Computed values

We ran r2SCAN meta-GGA on monoclinic Fe2Pd2Ni5 (space group #12) and found that its magnetic moment is 1.15 μB/atom.
When trigonal IrTeBr (space group #156) is calculated with rev-vdW-DF2 (remark: without LO-TO splitting), the highest zone-center phonon is 219 cm-1.